First-principles data

When an isolated Cu adatom on Cu(111) with 0.25 ML of W substituted into the surface layer is calculated with PBEsol (remark: the added element's arrangement is assumed), the d_min(adatom–Cu) at the saddle point of the lowest-energy hopping path is 2.34 Å, the height above the topmost atom of the clean surface at the saddle point of the lowest-barrier hop is 1.93 Å, the Bader charge at the transition state of the lowest-barrier hop is -0.03 e and the abs(μ_spin) on the adatom (Hirshfeld, easiest-hop saddle) is 0.03 μB.